Calculated properties

orthorhombic AlAs2Ga6InSb6 (space group Imm2, No. 44), -0.8% uniaxial strain along [010] | PBE | cell volume per atom 29.2 A^3/atom